First-principles data

| compound | system | functional | remark | defect level (+2/+1) above E_V of a-InGaZnO₄ [eV] |
|---|---|---|---|---|
| nitrogen substituting for oxygen together with added fluorine near the amorphous Al₂O₃/amorphous InGaZnO₄ interface | at a depth of 2.5 Å in amorphous InGaZnO₄ from interface 1 | DFT-HSE06 | one site in one model; a metastable level; includes a wider rearrangement of the stack; this method missed its lab check | 1.49 |